DFT (r2SCAN) run on Na2UO3(TeO3) (space group R3) finished: in-plane (ab) hole effective mass = 4.5 m₀, hole effective mass along the c axis = 1.9 m₀
r²SCAN+U run on InGa2MoO6 (space group C2/c) finished: b-axis electron effective mass = 0.32 m₀, electron effective mass me* at 25° to [101] = 0.34 m₀, electron effective mass me* at 6° to [101̄] = 0.35 m₀
DFT (r2SCAN) run on Sc4C2AsS (space group P-6m2) finished: scandium 3d occupation number per atom = 1.7, carbon 2p occupation number per atom = 3.5, C 2p-band center vs. EF (occupied states) = -1.64 eV, arsenic 4s occupation number per atom = 1.7, As 4s-band center vs. EF (occupied states) = -10.56 eV, arsenic 4p occupation number per atom = 3.8
r²SCAN+U run on Cr₂GeO₄F₂ (space group Pnma, No. 62) finished: shortest Ge–O bond length = 1.76 Å, shortest Cr–F bond length = 1.92 Å
DFT (r2SCAN) run on Zn₂Ag₃Ca₃ (space group Cmcm, No. 63) finished: reflectivity at 450 nm = 72 %, reflectivity at 550 nm = 74 %, reflectivity at 633 nm = 73 %, reflectivity at 650 nm = 73 %
DFT (r2SCAN) run on Zn₇Au₄Ca₃ (space group C2/m, No. 12) finished: shear modulus = 26.9 GPa, elastic modulus = 72.2 GPa, ν = 0.34, density = 8.56 g/cm³, bulk modulus of elasticity = 76.8 GPa, A^U = 0.53
r²SCAN+rVV10 run on SrTeSe₂ (space group Pm, No. 6) finished: elastic stiffness constant C44 = 32.5 GPa, elastic stiffness constant C55 = 8.4 GPa, elastic stiffness constant C66 = 20.4 GPa, elastic stiffness constant C15 = 0.3 GPa, elastic stiffness constant C25 = 0.6 GPa, elastic stiffness constant C35 = 1.4 GPa
DFT (r2SCAN) run on TbCmV₂O₈ (space group I4̄m2, No. 119) finished: site moments without 4f moments (Cm) = 6.42 μB
r²SCAN+U run on CrMgO₃ (space group Pnma, No. 62) finished: conduction-band effective mass along a = 1.8 m₀, electron m* (∥ c) = 3.5 m₀, b-axis electron effective mass = 9.7 m₀
hybrid DFT (HSE06) run on La₈O₈Te₃Se (space group P4/mmm, No. 123) finished: computed VBM–CBM gap = 2.74 eV
r²SCAN+U run on NpAgLiCl₆ (space group P3̄1c, No. 163) finished: shortest Li–Cl bond length = 2.58 Å, shortest Np–Cl bond length = 2.62 Å, shortest Ag–Cl bond length = 2.76 Å
DFT (r2SCAN) run on Na3MnCr2Se6 (space group C2/m) finished: local magnetic moment on Mn = 3.97 μB, local magnetic moment on Cr = 2.97 μB
DFT (r2SCAN) run on Pt₅Rh₅Nb₂ (space group C2/m, No. 12) finished: volume per atom = 14.9 Å^3/atom
r²SCAN+rVV10 run on C₁₇H₁₈N₂O (space group P2₁, No. 4) finished: convex hull distance ΔE_hull = 181 meV atom⁻¹, cohesive energy = 4.95 eV atom⁻¹, density = 1.33 g/cm³
r²SCAN+rVV10 run on C12H8CuN6O7 (space group C2/c) finished: average Bader volume of Cu = 9.9 Å³, average Bader volume of C = 9.7 Å³, average Bader volume of O = 15.0 Å³, average Bader volume of N = 10.5 Å³, average Bader volume of H = 5.8 Å³
r²SCAN+rVV10 run on K₄PoSe (space group P4/mmm, No. 123) finished: convex hull distance ΔE_hull = 17 meV atom⁻¹, cohesive energy = 2.64 eV atom⁻¹, density = 2.93 g/cm³, formation energy with SOC = -1.129 eV atom⁻¹
DFT (r2SCAN) run on AlInCa₂F₈ (space group P2/m, No. 10) finished: electron effective mass m* = 0.84 m₀
r²SCAN+U run on VScCsF₆ (space group Imma, No. 74) finished: density of states effective mass for electrons = 6.9 m₀, effective conduction band density of states (300 K) = 4.5e+20 per cm³, ΔE to next CB (same spin) = 0.04 eV, energy of the opposite-spin conduction band minimum above the CBM = 0.05 eV, hole effective mass = 6.2 m₀, hole DOS mass mdh = 4.9 m₀
DFT (r2SCAN) run on Al₂CuIr₂FeTi₂ (space group P4̄m2, No. 115) finished: computed band gap with SOC = 0.00 eV
hybrid DFT (HSE06) run on PuSbI₆ (space group C2, No. 5) finished: computed min. direct gap = 2.64 eV
DFT (r2SCAN) run on Cu3Au6Ga2 (space group P-1) finished: shortest Cu–Ga bond length = 2.57 Å, shortest Au–Ga bond length = 2.61 Å
DFT (r2SCAN) run on Rh₂NpSi₂ (space group I4/mmm, No. 139) finished: volume per atom = 16.6 Å^3/atom
r²SCAN+rVV10 shifted to the HSE06 gap run on InCaNaBr₄ (space group Imma, No. 74) finished: direct optical absorption onset E_onset at 1 μm⁻¹ = 4.04 eV, computed absorption edge offset above Eg = 0.18 eV, direct optical absorption onset E_onset at 10 μm⁻¹ = 4.13 eV, direct-transition absorption coefficient α(589 nm) = 0.00 per μm, ideal solar cell efficiency for a 0.5 μm thick absorber with direct absorption only = 0.0 %
DFT (r2SCAN) run on LaRh2Al3 (space group Cmcm) finished: volume-normalised absorption cross-section of a small spherical particle in water over 400–700 nm = 22 μm²/μm³, volume-normalised absorption cross-section of a small spherical particle in water over 700–1350 nm = 5.5 μm²/μm³